Relaxed structures from a DFT study of these cases:
- bis(ethylcyclopentadienyl)ruthenium adsorbed on a full inhibitor layer of butylsilane (bound by SiH3(nBu) → SiC4H11* + ½ H2; 5.6 per nm²) on bare TiN(100)
- the reaction Ru(EtCp)2 → C14H17Ru* + H* (by C-H scission, on the surface's metal atoms; Ru(EtCp)2 = bis(ethylcyclopentadienyl)ruthenium) at a full inhibitor layer of butylsilane (bound by SiH3(nBu) → SiC4H11* + ½ H2; 5.6 per nm²) on bare TiN(100)
- the reaction [C4H10Si]H* + Ru(EtCp)2 → [C4H10Si]Ru(EtCp)* + EtCpH (Ru(EtCp)2 = bis(ethylcyclopentadienyl)ruthenium) at a full inhibitor layer of butylsilane (bound by SiH3(nBu) → SiC4H11* + ½ H2; 5.6 per nm²) on bare TiN(100)
- bis(ethylcyclopentadienyl)ruthenium adsorbed on a full inhibitor layer of butylsilane (bound by SiH3(nBu) → SiC4H11* + ½ H2; 5.6 per nm²), less one molecule per cell, on bare TiN(100)
- the reaction [C4H10Si]H* + Ru(EtCp)2 → [C4H10Si]Ru(EtCp)* + EtCpH (Ru(EtCp)2 = bis(ethylcyclopentadienyl)ruthenium) at a full inhibitor layer of butylsilane (bound by SiH3(nBu) → SiC4H11* + ½ H2; 5.6 per nm²), less one molecule per cell, on bare TiN(100)

They can include metastable forms and reference structures, such as a clean host or a free molecule. Learned potentials proposed many of the starting structures, and made any amorphous part.

A slab (C54H128N80RuSi10Ti80), relaxed in r2SCAN+rVV10 with the first 80 atoms held:
353
Lattice="13.3585 0 0 0 13.3585 0 0 0 35" pbc="T T F"
N 0 0 6
N 6.679 0 6
Ti 4.676 0.668 6
Ti 11.355 0.668 6
N 2.672 1.336 6
N 9.351 1.336 6
Ti 0.668 2.004 6
Ti 7.347 2.004 6
N 5.343 2.672 6
N 12.023 2.672 6
Ti 3.34 3.34 6
Ti 10.019 3.34 6
N 1.336 4.008 6
N 8.015 4.008 6
Ti 6.011 4.676 6
Ti 12.691 4.676 6
N 4.008 5.343 6
N 10.687 5.343 6
Ti 2.004 6.011 6
Ti 8.683 6.011 6
N 0 6.679 6
N 6.679 6.679 6
Ti 4.676 7.347 6
Ti 11.355 7.347 6
N 2.672 8.015 6
N 9.351 8.015 6
Ti 0.668 8.683 6
Ti 7.347 8.683 6
N 5.343 9.351 6
N 12.023 9.351 6
Ti 3.34 10.019 6
Ti 10.019 10.019 6
N 1.336 10.687 6
N 8.015 10.687 6
Ti 6.011 11.355 6
Ti 12.691 11.355 6
N 4.008 12.023 6
N 10.687 12.023 6
Ti 2.004 12.691 6
Ti 8.683 12.691 6
Ti 0 0 8.112
Ti 6.679 0 8.112
N 4.676 0.668 8.112
N 11.355 0.668 8.112
Ti 2.672 1.336 8.112
Ti 9.351 1.336 8.112
N 0.668 2.004 8.112
N 7.347 2.004 8.112
Ti 5.343 2.672 8.112
Ti 12.023 2.672 8.112
N 3.34 3.34 8.112
N 10.019 3.34 8.112
Ti 1.336 4.008 8.112
Ti 8.015 4.008 8.112
N 6.011 4.676 8.112
N 12.691 4.676 8.112
Ti 4.008 5.343 8.112
Ti 10.687 5.343 8.112
N 2.004 6.011 8.112
N 8.683 6.011 8.112
Ti 0 6.679 8.112
Ti 6.679 6.679 8.112
N 4.676 7.347 8.112
N 11.355 7.347 8.112
Ti 2.672 8.015 8.112
Ti 9.351 8.015 8.112
N 0.668 8.683 8.112
N 7.347 8.683 8.112
Ti 5.343 9.351 8.112
Ti 12.023 9.351 8.112
N 3.34 10.019 8.112
N 10.019 10.019 8.112
Ti 1.336 10.687 8.112
Ti 8.015 10.687 8.112
N 6.011 11.355 8.112
N 12.691 11.355 8.112
Ti 4.008 12.023 8.112
Ti 10.687 12.023 8.112
N 2.004 12.691 8.112
N 8.683 12.691 8.112
N 6.676 0.01 10.245
Ti 4.67 0.676 10.24
Ti 11.355 0.678 10.243
N 2.668 1.347 10.245
Ti 0.662 2.013 10.239
Ti 7.348 2.014 10.244
N 12.019 2.682 10.245
Ti 3.34 3.35 10.243
Ti 10.013 3.347 10.24
N 8.012 4.018 10.245
Ti 6.006 4.683 10.24
Ti 12.69 4.686 10.243
N 4.004 5.354 10.244
Ti 1.998 6.02 10.239
Ti 8.684 6.021 10.243
N 13.355 6.69 10.244
Ti 4.676 7.357 10.243
Ti 11.349 7.355 10.24
N 9.347 8.025 10.244
Ti 0.668 8.693 10.243
Ti 7.342 8.691 10.24
N 5.34 9.362 10.245
Ti 3.334 10.027 10.24
Ti 10.019 10.029 10.243
N 1.332 10.698 10.245
Ti 6.012 11.365 10.243
Ti 12.685 11.363 10.24
N 10.683 12.033 10.245
Ti 2.004 12.701 10.243
Ti 8.678 12.698 10.24
N 0 0.002 10.254
N 9.351 1.337 10.256
N 5.344 2.673 10.255
N 1.336 4.01 10.254
N 10.687 5.345 10.255
N 6.68 6.681 10.255
N 2.672 8.017 10.254
N 12.023 9.352 10.254
N 8.016 10.688 10.255
N 4.008 12.024 10.254
Ti 6.667 0.021 12.323
N 4.645 0.658 12.314
N 11.382 0.69 12.327
Ti 2.659 1.358 12.322
N 0.638 1.995 12.314
N 7.375 2.026 12.327
Ti 12.01 2.693 12.324
N 9.989 3.329 12.315
N 3.368 3.362 12.325
Ti 8.003 4.028 12.323
N 5.981 4.665 12.314
N 12.717 4.698 12.327
Ti 3.996 5.365 12.322
N 1.973 6.002 12.314
N 8.71 6.033 12.326
Ti 13.346 6.701 12.322
N 11.324 7.336 12.313
N 4.703 7.369 12.326
Ti 9.338 8.035 12.322
N 0.695 8.706 12.327
N 7.317 8.672 12.315
Ti 5.331 9.372 12.323
N 3.309 10.009 12.313
N 10.046 10.041 12.326
Ti 1.323 10.709 12.322
N 12.66 11.345 12.314
N 6.039 11.377 12.327
Ti 10.675 12.044 12.323
N 2.032 12.714 12.325
N 8.653 12.68 12.315
Ti 13.355 0.017 12.395
Ti 9.349 1.348 12.401
Ti 5.341 2.686 12.399
Ti 1.332 4.023 12.396
Ti 10.684 5.356 12.401
Ti 6.676 6.693 12.399
Ti 2.669 8.03 12.398
Ti 12.019 9.365 12.397
Ti 8.013 10.7 12.4
Ti 4.004 12.038 12.397
H 6.496 0.224 14.262
H 2.49 1.568 14.262
H 11.842 2.896 14.266
H 7.836 4.232 14.262
H 3.827 5.568 14.261
H 13.174 6.899 14.259
H 9.173 8.235 14.261
H 5.158 9.576 14.262
H 1.153 10.919 14.262
H 10.504 12.242 14.263
Si 1.746 2.864 14.747
Si 3.084 6.863 14.749
Si 12.43 8.195 14.745
Si 4.408 10.869 14.747
Si 0.412 12.218 14.744
Si 9.755 0.174 14.757
Si 5.753 1.519 14.752
Si 11.092 4.186 14.758
Si 7.089 5.524 14.753
Si 8.428 9.528 14.752
H 4.569 0.805 15.332
H 0.559 2.155 15.323
H 9.912 3.463 15.336
H 5.908 4.805 15.331
H 1.9 6.15 15.329
H 11.25 7.481 15.331
H 7.245 8.81 15.33
H 3.224 10.153 15.323
H 12.585 11.51 15.326
H 8.572 12.809 15.33
H 1.058 9.227 15.82
H 2.388 13.263 15.833
H 11.71 1.226 15.882
H 7.708 2.583 15.864
H 3.708 3.92 15.853
H 13.052 5.243 15.867
H 9.038 6.595 15.873
H 5.048 7.916 15.856
H 10.372 10.596 15.895
H 6.364 11.928 15.862
C 10.889 0.583 16.223
C 6.892 1.938 16.211
C 2.885 3.287 16.205
C 12.229 4.609 16.219
C 8.225 5.943 16.214
C 4.225 7.282 16.206
C 0.222 8.62 16.19
C 9.557 9.94 16.222
C 5.541 11.29 16.208
C 1.555 12.648 16.195
H 7.361 0.994 16.516
H 3.343 2.341 16.52
H 12.688 3.664 16.534
H 8.699 5 16.514
H 4.684 6.335 16.517
H 0.661 7.671 16.521
H 10.027 8.995 16.522
H 6.002 10.345 16.521
H 2 11.7 16.523
H 11.353 12.993 16.523
H 0.44 0.918 17.09
H 5.72 3.506 17.139
H 1.734 4.88 17.118
H 11.066 6.195 17.13
H 3.077 8.872 17.123
H 12.476 10.26 17.079
H 4.381 12.875 17.124
H 9.721 2.148 17.164
H 7.056 7.506 17.155
H 8.38 11.5 17.157
C 10.204 1.205 17.44
C 6.204 2.566 17.423
C 2.201 3.934 17.411
C 11.546 5.257 17.425
C 7.532 6.559 17.43
C 3.541 7.924 17.414
C 12.923 9.309 17.386
C 8.84 10.545 17.43
C 4.851 11.93 17.414
C 0.883 13.322 17.392
H 8.014 9.887 17.732
H 0.049 12.7 17.74
H 9.4 0.543 17.787
H 5.4 1.905 17.772
H 1.385 3.289 17.76
H 10.741 4.604 17.786
H 6.721 5.898 17.763
H 2.724 7.28 17.76
H 12.096 8.692 17.759
H 4.038 11.279 17.76
H 1.408 10.12 18.126
H 2.689 0.807 18.183
H 11.977 2.117 18.235
H 7.976 3.481 18.214
H 3.986 4.824 18.202
H 13.339 6.154 18.189
H 5.325 8.811 18.212
H 6.631 12.824 18.21
H 9.304 7.449 18.251
H 10.59 11.412 18.334
C 1.849 0.202 18.547
C 0.55 9.562 18.52
C 11.175 1.457 18.589
C 7.171 2.828 18.573
C 3.168 4.188 18.563
C 12.519 5.531 18.568
C 8.49 6.797 18.593
C 4.506 8.173 18.568
C 9.76 10.757 18.628
C 5.817 12.181 18.567
H 6.286 11.232 18.847
H 11.664 0.512 18.853
H 7.654 1.886 18.855
H 3.633 3.24 18.854
H 12.981 4.586 18.877
H 8.962 5.847 18.865
H 4.971 7.223 18.855
H 0.951 8.601 18.865
H 10.22 9.797 18.894
H 2.283 12.601 18.852
H 12.969 11.313 19.384
H 0.788 1.851 19.48
H 6.045 4.408 19.549
H 2.064 5.793 19.522
H 11.45 7.176 19.502
H 3.407 9.777 19.537
H 4.717 0.417 19.55
H 10.064 3.025 19.599
H 7.382 8.378 19.587
H 8.635 12.33 19.615
C 13.304 10.318 19.691
C 1.214 0.882 19.751
C 10.525 2.06 19.826
C 6.515 3.453 19.796
C 2.52 4.833 19.779
C 11.882 6.208 19.773
C 7.827 7.407 19.82
C 3.856 8.812 19.787
C 9.044 11.34 19.839
C 5.17 12.811 19.792
H 12.435 9.799 20.1
H 8.209 10.703 20.144
H 0.408 0.277 20.171
H 9.742 1.405 20.219
H 5.738 2.801 20.203
H 1.733 4.197 20.193
H 11.079 5.598 20.196
H 7.029 6.763 20.197
H 3.064 8.176 20.191
H 4.381 12.17 20.195
H 1.947 1.052 20.544
H 0.663 10.446 20.505
H 11.256 2.214 20.623
H 7.246 3.635 20.588
H 3.253 5.013 20.569
H 12.615 6.382 20.564
H 8.546 7.552 20.629
H 4.587 8.98 20.583
H 5.903 12.975 20.584
H 9.714 11.43 20.695
H 11.692 12.619 20.981
H 10.463 9.117 21.144
C 11.761 12.616 22.058
H 12.892 8.596 22.184
C 10.717 9.107 22.194
H 0.552 12.111 22.429
C 12.002 8.826 22.748
H 9.677 13.124 22.687
C 12.934 12.346 22.825
C 10.693 12.887 22.966
H 8.771 9.614 23.178
C 9.818 9.37 23.272
Ru 11.415 10.855 23.303
H 1.302 8.344 23.789
C 11.912 8.915 24.175
C 12.585 12.451 24.206
H 1.099 10.007 24.341
C 11.195 12.783 24.304
C 10.554 9.249 24.491
C 1.04 8.962 24.65
H 8.453 13.338 24.757
H 13.252 12.308 25.044
C 13.001 8.636 25.162
H 8.816 11.675 25.217
H 12.957 7.576 25.443
H 1.79 8.784 25.422
H 10.161 9.382 25.489
C 8.961 12.72 25.498
C 10.446 13.05 25.572
H 10.569 0.75 25.835
H 12.797 9.202 26.076
H 10.916 12.48 26.378
H 8.475 12.892 26.46

A slab (C54H128N80RuSi10Ti80), relaxed in r2SCAN+rVV10 with the first 80 atoms held:
353
Lattice="13.3585 0 0 0 13.3585 0 0 0 35" pbc="T T F"
N 0 0 6
N 6.679 0 6
Ti 4.676 0.668 6
Ti 11.355 0.668 6
N 2.672 1.336 6
N 9.351 1.336 6
Ti 0.668 2.004 6
Ti 7.347 2.004 6
N 5.343 2.672 6
N 12.023 2.672 6
Ti 3.34 3.34 6
Ti 10.019 3.34 6
N 1.336 4.008 6
N 8.015 4.008 6
Ti 6.011 4.676 6
Ti 12.691 4.676 6
N 4.008 5.343 6
N 10.687 5.343 6
Ti 2.004 6.011 6
Ti 8.683 6.011 6
N 0 6.679 6
N 6.679 6.679 6
Ti 4.676 7.347 6
Ti 11.355 7.347 6
N 2.672 8.015 6
N 9.351 8.015 6
Ti 0.668 8.683 6
Ti 7.347 8.683 6
N 5.343 9.351 6
N 12.023 9.351 6
Ti 3.34 10.019 6
Ti 10.019 10.019 6
N 1.336 10.687 6
N 8.015 10.687 6
Ti 6.011 11.355 6
Ti 12.691 11.355 6
N 4.008 12.023 6
N 10.687 12.023 6
Ti 2.004 12.691 6
Ti 8.683 12.691 6
Ti 0 0 8.112
Ti 6.679 0 8.112
N 4.676 0.668 8.112
N 11.355 0.668 8.112
Ti 2.672 1.336 8.112
Ti 9.351 1.336 8.112
N 0.668 2.004 8.112
N 7.347 2.004 8.112
Ti 5.343 2.672 8.112
Ti 12.023 2.672 8.112
N 3.34 3.34 8.112
N 10.019 3.34 8.112
Ti 1.336 4.008 8.112
Ti 8.015 4.008 8.112
N 6.011 4.676 8.112
N 12.691 4.676 8.112
Ti 4.008 5.343 8.112
Ti 10.687 5.343 8.112
N 2.004 6.011 8.112
N 8.683 6.011 8.112
Ti 0 6.679 8.112
Ti 6.679 6.679 8.112
N 4.676 7.347 8.112
N 11.355 7.347 8.112
Ti 2.672 8.015 8.112
Ti 9.351 8.015 8.112
N 0.668 8.683 8.112
N 7.347 8.683 8.112
Ti 5.343 9.351 8.112
Ti 12.023 9.351 8.112
N 3.34 10.019 8.112
N 10.019 10.019 8.112
Ti 1.336 10.687 8.112
Ti 8.015 10.687 8.112
N 6.011 11.355 8.112
N 12.691 11.355 8.112
Ti 4.008 12.023 8.112
Ti 10.687 12.023 8.112
N 2.004 12.691 8.112
N 8.683 12.691 8.112
N 6.676 0.01 10.245
Ti 4.67 0.676 10.24
Ti 11.354 0.678 10.242
N 2.668 1.347 10.244
Ti 0.662 2.013 10.239
Ti 7.348 2.013 10.244
N 12.019 2.682 10.245
Ti 10.013 3.347 10.241
Ti 3.34 3.35 10.243
N 8.012 4.018 10.245
Ti 6.006 4.683 10.24
Ti 12.69 4.686 10.242
N 4.004 5.354 10.245
Ti 1.998 6.02 10.239
Ti 8.684 6.021 10.243
N 13.355 6.69 10.244
Ti 4.676 7.358 10.243
Ti 11.349 7.355 10.24
N 9.347 8.025 10.244
Ti 0.668 8.694 10.243
Ti 7.342 8.691 10.24
N 5.34 9.361 10.245
Ti 3.334 10.027 10.24
Ti 10.019 10.029 10.243
N 1.332 10.698 10.245
Ti 6.012 11.365 10.244
Ti 12.685 11.363 10.24
N 10.683 12.033 10.245
Ti 2.004 12.701 10.243
Ti 8.678 12.698 10.24
N 0 0.002 10.253
N 9.351 1.337 10.256
N 5.344 2.673 10.255
N 1.336 4.01 10.253
N 10.687 5.345 10.255
N 6.68 6.681 10.255
N 2.672 8.017 10.255
N 12.023 9.353 10.255
N 8.015 10.688 10.255
N 4.008 12.024 10.255
Ti 6.667 0.021 12.323
N 4.645 0.658 12.314
N 11.382 0.69 12.327
Ti 2.659 1.359 12.322
N 0.637 1.995 12.313
N 7.375 2.025 12.327
Ti 12.01 2.693 12.323
N 9.988 3.328 12.315
N 3.368 3.363 12.324
Ti 8.003 4.028 12.323
N 5.981 4.665 12.314
N 12.717 4.698 12.326
Ti 3.995 5.365 12.322
N 1.973 6.002 12.314
N 8.71 6.033 12.326
Ti 13.345 6.701 12.322
N 11.324 7.336 12.314
N 4.703 7.37 12.326
Ti 9.339 8.035 12.322
N 0.695 8.706 12.327
N 7.317 8.672 12.315
Ti 5.331 9.372 12.323
N 3.309 10.009 12.314
N 10.046 10.041 12.326
Ti 1.323 10.709 12.323
N 12.66 11.345 12.315
N 6.039 11.377 12.326
Ti 10.675 12.043 12.323
N 2.032 12.714 12.325
N 8.652 12.679 12.315
Ti 13.354 0.018 12.393
Ti 9.349 1.348 12.402
Ti 5.34 2.686 12.399
Ti 1.332 4.025 12.394
Ti 10.684 5.356 12.4
Ti 6.676 6.693 12.399
Ti 2.668 8.03 12.398
Ti 12.019 9.365 12.398
Ti 8.013 10.7 12.4
Ti 4.004 12.038 12.397
H 6.496 0.224 14.263
H 2.49 1.572 14.261
H 11.84 2.892 14.264
H 7.832 4.231 14.261
H 3.826 5.572 14.262
H 13.175 6.901 14.261
H 9.172 8.234 14.259
H 5.157 9.575 14.262
H 1.157 10.924 14.264
H 10.505 12.239 14.263
Si 1.746 2.868 14.744
Si 12.427 8.193 14.749
Si 4.409 10.869 14.749
Si 0.42 12.226 14.742
Si 9.754 0.17 14.758
Si 5.752 1.519 14.752
Si 11.091 4.183 14.755
Si 7.082 5.522 14.751
Si 3.081 6.866 14.752
Si 8.426 9.526 14.752
H 4.569 0.804 15.332
H 0.555 2.161 15.314
H 9.911 3.461 15.334
H 5.901 4.801 15.328
H 1.896 6.152 15.33
H 11.247 7.475 15.331
H 7.242 8.806 15.327
H 3.225 10.152 15.326
H 12.596 11.523 15.334
H 8.573 12.802 15.331
H 1.053 9.222 15.824
H 2.405 13.274 15.816
H 11.709 1.22 15.885
H 7.705 2.586 15.865
H 3.703 3.928 15.853
H 13.046 5.248 15.866
H 9.028 6.597 15.869
H 5.037 7.928 15.867
H 10.362 10.6 15.906
H 6.366 11.925 15.865
C 10.888 0.577 16.225
C 6.891 1.939 16.211
C 2.881 3.292 16.204
C 12.228 4.606 16.215
C 8.218 5.942 16.212
C 4.218 7.285 16.213
C 0.215 8.62 16.197
C 9.553 9.932 16.225
C 5.543 11.287 16.21
C 1.569 12.667 16.185
H 7.362 0.995 16.515
H 3.343 2.347 16.517
H 12.694 3.663 16.527
H 8.696 5 16.51
H 4.684 6.34 16.519
H 0.651 7.672 16.537
H 10.032 8.988 16.511
H 6.002 10.341 16.52
H 2.009 11.72 16.523
H 11.35 12.987 16.526
H 0.476 0.959 17.067
H 5.713 3.502 17.142
H 1.722 4.878 17.119
H 11.052 6.18 17.129
H 3.059 8.863 17.135
H 12.457 10.263 17.061
H 4.381 12.869 17.13
H 9.714 2.14 17.165
H 7.037 7.495 17.156
H 8.384 11.479 17.188
C 10.201 1.2 17.442
C 6.201 2.564 17.425
C 2.196 3.936 17.41
C 11.538 5.244 17.422
C 7.526 6.555 17.431
C 3.528 7.917 17.422
C 12.916 9.323 17.385
C 8.831 10.512 17.441
C 4.854 11.925 17.418
C 0.899 13.356 17.374
H 7.996 9.856 17.718
H 0.051 12.752 17.714
H 9.401 0.534 17.791
H 5.4 1.899 17.774
H 1.386 3.286 17.762
H 10.736 4.584 17.777
H 6.727 5.886 17.775
H 2.713 7.266 17.763
H 12.097 8.705 17.774
H 4.043 11.272 17.765
H 1.412 10.14 18.089
H 2.704 0.825 18.187
H 11.97 2.122 18.235
H 7.97 3.486 18.213
H 3.974 4.842 18.198
H 13.318 6.155 18.199
H 9.297 7.469 18.222
H 5.299 8.817 18.233
H 6.635 12.82 18.213
H 10.583 11.332 18.384
C 1.858 0.221 18.539
C 0.546 9.614 18.509
C 11.173 1.456 18.589
C 7.169 2.829 18.573
C 3.164 4.197 18.56
C 12.504 5.52 18.569
C 8.495 6.811 18.58
C 4.487 8.166 18.582
C 5.821 12.176 18.569
C 9.741 10.681 18.653
H 3.639 3.253 18.847
H 6.292 11.227 18.848
H 2.284 12.616 18.839
H 11.668 0.514 18.851
H 7.657 1.889 18.853
H 12.975 4.579 18.874
H 8.982 5.868 18.852
H 4.961 7.22 18.862
H 0.935 8.666 18.901
H 10.183 9.708 18.901
H 12.979 11.415 19.27
H 0.791 1.864 19.478
H 2.042 5.787 19.527
H 11.412 7.146 19.505
H 4.72 0.41 19.556
H 10.059 3.018 19.607
H 6.035 4.401 19.554
H 7.365 8.376 19.574
H 3.372 9.753 19.563
C 13.312 10.441 19.637
C 1.217 0.894 19.744
H 8.65 12.253 19.681
C 10.52 2.051 19.828
C 6.513 3.449 19.799
C 2.511 4.832 19.78
C 11.853 6.182 19.775
C 7.843 7.423 19.812
C 3.826 8.789 19.805
C 5.174 12.803 19.796
C 9.022 11.241 19.872
H 12.446 9.956 20.089
H 8.161 10.622 20.136
H 0.409 0.286 20.157
H 9.738 1.393 20.215
H 5.742 2.791 20.209
H 1.735 4.184 20.194
H 11.053 5.56 20.188
H 7.074 6.762 20.22
H 3.036 8.143 20.198
H 4.385 12.161 20.198
H 0.682 10.619 20.433
H 1.947 1.058 20.541
H 11.249 2.199 20.629
H 7.246 3.636 20.588
H 3.244 5.019 20.568
H 12.579 6.358 20.571
H 8.578 7.604 20.601
H 4.551 8.953 20.605
H 5.907 12.966 20.589
H 9.679 11.274 20.742
H 11.653 12.518 20.894
H 10.837 8.909 21.264
H 0.108 8.532 21.619
C 11.698 12.597 21.969
C 10.878 9.044 22.335
H 0.489 12.169 22.426
H 9.595 13.125 22.51
C 0.013 8.35 22.693
H 0.029 7.259 22.817
H 8.776 9.63 22.842
C 12.856 12.407 22.781
C 10.606 12.924 22.829
H 2.143 8.56 23.03
C 12.039 8.855 23.152
C 9.783 9.42 23.171
H 1.209 10.038 23.317
Ru 11.341 10.934 23.336
C 1.205 8.953 23.425
C 12.472 12.608 24.142
C 11.077 12.933 24.181
H 8.347 0.283 24.505
H 1.175 8.726 24.493
C 11.645 9.121 24.504
C 10.258 9.464 24.517
H 8.613 11.982 25.036
H 13.12 12.534 25.003
C 8.799 13.027 25.286
H 12.287 9.069 25.37
H 9.674 9.707 25.392
C 10.294 13.293 25.405
H 10.454 0.999 25.62
H 8.287 13.256 26.221
H 10.706 12.747 26.257
